formula; space group; case; theory; remark; result
cubic FeZrF6; -; Ti-on-Zr substitution (Ti_Zr), 1/4 substitution; DFT-PBEsol; -; "density of states N(E) averaged over approximately E_F ± 0.4 eV 0.495 states/eV per atom; degree of spin polarisation around E_F -99.62 %; M_tot per cell 16 Bohr magnetons; largest local magnetic moment (spin contribution) 3.588 Bohr magnetons"
BaMn2PAs; I4mm; Ga-on-Mn substitution (Ga_Mn), 1/10 substitution; DFT-PBEsol; doubtful: it relaxed to a cell whose proportions differ from the given one's by over 8%; "density of states N(E) averaged over approximately E_F ± 0.4 eV 0.723 states/eV per atom; degree of spin polarisation around E_F -14.30 %; M_tot per cell 14.58 Bohr magnetons; largest local magnetic moment (spin contribution) 2.011 Bohr magnetons"
intermetallic VNi5; Cmmm; neutral vanadium monovacancy (v_V), 36-atom host supercell; DFT-r2SCAN; -; density of states N(E) averaged over approximately E_F ± 0.4 eV 1.222 states/eV per atom
ordered Ca4Sb2.5P0.5; I-4; neutral Sb monovacancy (V_Sb) (site 1 of 2), 28-atom host supercell; DFT-r2SCAN; -; density of states N(E) averaged over approximately E_F ± 0.4 eV 0.331 states/eV per atom
scandium silicide Sc5Si3; P6_3/mcm; -; HISS; -; density of states N(E) averaged over approximately E_F ± 0.4 eV 0.406 states/eV per atom
intermetallic MoRu4Al3; P4/mmm; neutral Al monovacancy (V_Al) (site 2 of 3), 32-atom host supercell; DFT-HSE06; -; density of states N(E) averaged over approximately E_F ± 0.4 eV 0.355 states/eV per atom
Sr3Pd3Si; P-1; neutral Pd vacancy (next to 3 Si), 28-atom cell; DFT-r2SCAN; -; density of states N(E) averaged over approximately E_F ± 0.4 eV 0.469 states/eV per atom
nickel antimonide Ni5Sb2; P-1; Au-on-Ni substitution (Au_Ni) (site 3 of 4), 1/20 substitution; r2SCAN+rVV10; doubtful: the cells may differ in a second way, such as a distortion that only some of them made, so their differences needn't come from the stated change; density of states N(E) averaged over approximately E_F ± 0.4 eV 0.713 states/eV per atom
ScTi7In2C4P2; Aem2; well-separated dopants; DFT-HSE06; -; density of states N(E) averaged over approximately E_F ± 0.4 eV 0.375 states/eV per atom
Ba3ScHf2O9; P-3m1; neutral Hf vacancy, 30-atom cell; DFT-r2SCAN; -; density of states N(E) averaged over approximately E_F ± 0.4 eV 0.959 states/eV per atom
intermetallic Ag3CuAl3; I4mm; Co-on-Ag substitution (Co_Ag) (next to 4 Ag, 5 Al and 4 Cu), 1/15 substitution; DFT-r2SCAN; -; density of states N(E) averaged over approximately E_F ± 0.4 eV 0.247 states/eV per atom
Ti8PdSi2Sb4; C2; neutral Pd antisite on the Sb site (Pd_Sb), 30-atom host supercell; HSE12s; -; density of states N(E) averaged over approximately E_F ± 0.4 eV 0.683 states/eV per atom
titanium vanadium nitride TiV2N; P4/nmm; -; MS-B86bl; -; density of states N(E) averaged over approximately E_F ± 0.4 eV 0.786 states/eV per atom
platinum palladium telluride PtPd2Te6; P-3m1; -; rev-vdW-DF2; -; density of states N(E) averaged over approximately E_F ± 0.4 eV 0.440 states/eV per atom
Ti3WAl2C2; P3m1; Mo substituting for Ti (site 2 of 3), 1 in 12; AM05; -; density of states N(E) averaged over approximately E_F ± 0.4 eV 0.425 states/eV per atom
intermetallic Mg3NbIr4; P4/mmm; Pb-on-Mg substitution (Pb_Mg) (site 3 of 3), 1/12 substitution; MS1; -; density of states N(E) averaged over approximately E_F ± 0.4 eV 0.188 states/eV per atom